{"compound": "threefold-coordinated oxygen vacancy adjacent to Sr in HfO2 at Δμ(O) = −3 eV", "method": "r²SCAN (Freysoldt)", "remark": "Fermi level 2 eV below the conduction edge", "energy of formation [eV]": 2.82}